{"compound": "B2O3", "space_group": "R-3c", "system": "sheet, 1 layer", "method": "r2SCAN+rVV10", "mean distance to the closest neighbouring atom [Å]": 1.366, "distance between the outermost atomic planes [Å]": 0.000, "unit cell dimension a [Å]": 4.372}
{"compound": "RhAsI", "space_group": "P3m1, trigonal", "system": "atomically thin sheet, 1 layer", "method": "PBE+D3(BJ)", "mean distance to the closest neighbouring atom [Å]": 2.552, "distance between the outermost atomic planes [Å]": 2.823, "unit cell dimension a [Å]": 3.781}
{"compound": "NiAs-type nickel bismuthide (10-10) surface", "system": "3.6 Å film", "method": "PBEsol", "mean distance to the closest neighbouring atom [Å]": 2.608, "slab thickness between the outermost nuclei [Å]": 2.069, "shortest interatomic contact [Å]": 2.581}
{"compound": "rock-salt yttrium monoselenide (0 0 1) surface", "space_group": "Fm-3m, cubic", "system": "14.2 Å film", "method": "PBEsol", "mean distance to the closest neighbouring atom [Å]": 2.799, "slab thickness between the outermost nuclei [Å]": 11.93, "shortest interatomic contact [Å]": 2.723}
{"compound": "rutile vanadium dioxide (1 0 0) surface", "system": "11.4 Å film", "method": "PBEsol", "remark": "doubtful", "mean distance to the closest neighbouring atom [Å]": 1.834, "slab thickness between the outermost nuclei [Å]": 11.09, "shortest interatomic contact [Å]": 1.738}
{"compound": "WSTe", "space_group": "R3m", "system": "sheet, 3 layers", "method": "PBE+D3(BJ)", "mean distance to the closest neighbouring atom [Å]": 2.524, "distance between the outermost atomic planes [Å]": 16.25, "mean spacing of neighbouring layers [Å]": 6.422}
{"compound": "lead tin telluride PbSn4Te5", "space_group": "I4/mmm, tetragonal", "system": "(1 1 0)-oriented surface, 6.4 Å film", "method": "PBE", "mean distance to the closest neighbouring atom [Å]": 2.970, "slab thickness between the outermost nuclei [Å]": 3.355, "shortest interatomic contact [Å]": 2.950}
{"compound": "ordered Ge0.5Si0.5O2 (0 0 1) surface", "space_group": "P21, monoclinic", "system": "21.1 Å film", "method": "PBEsol", "mean distance to the closest neighbouring atom [Å]": 1.653, "slab thickness between the outermost nuclei [Å]": 20.75, "shortest interatomic contact [Å]": 1.619}
{"compound": "Mg2ZnO3", "space_group": "P-3m1", "system": "(10-10) surface, 10.4 Å film", "method": "PBEsol", "mean distance to the closest neighbouring atom [Å]": 1.991, "slab thickness between the outermost nuclei [Å]": 9.456, "shortest interatomic contact [Å]": 1.872}
{"compound": "IrNiGe2", "space_group": "Pmn21", "system": "(100) surface, 3.6 Å film", "method": "PBEsol", "mean distance to the closest neighbouring atom [Å]": 2.387, "slab thickness between the outermost nuclei [Å]": 2.562, "shortest interatomic contact [Å]": 2.387}
{"compound": "MnAsO3", "space_group": "R3m", "system": "(11-20) surface, 8.2 Å film", "method": "PBEsol", "mean distance to the closest neighbouring atom [Å]": 1.844, "slab thickness between the outermost nuclei [Å]": 7.781, "shortest interatomic contact [Å]": 1.782}
{"compound": "Sr2TiSnO6", "space_group": "I4/m", "system": "(100) surface, 11.2 Å film", "method": "PBEsol", "mean distance to the closest neighbouring atom [Å]": 2.043, "slab thickness between the outermost nuclei [Å]": 10.59, "shortest interatomic contact [Å]": 1.750}
{"compound": "PtPdGeSi (0 1 0) surface", "space_group": "Pmc21, orthorhombic", "system": "18.3 Å film", "method": "PBEsol", "mean distance to the closest neighbouring atom [Å]": 2.445, "slab thickness between the outermost nuclei [Å]": 16.96, "shortest interatomic contact [Å]": 2.364}
{"compound": "CdZn3S4", "system": "(11-20) film, about 8 Å thick (on the ordered crystal's own axes), with O for the outermost S", "method": "PBE", "mean distance to the closest neighbouring atom [Å]": 2.235, "distance between the outermost atomic planes [Å]": 6.001, "shortest interatomic distance between a substituted site and the remainder of the film [Å]": 1.887}
{"compound": "HfO2", "space_group": "Pca21", "system": "(010) surface, 5.1 Å film", "method": "PBE", "mean distance to the closest neighbouring atom [Å]": 2.000, "slab thickness between the outermost nuclei [Å]": 4.195, "shortest interatomic contact [Å]": 1.955}
{"compound": "cuprite-type Ag2O", "space_group": "Pn-3m", "system": "(111) surface, 8.0 Å film", "method": "LDA", "mean distance to the closest neighbouring atom [Å]": 2.017, "slab thickness between the outermost nuclei [Å]": 6.636, "shortest interatomic contact [Å]": 1.990}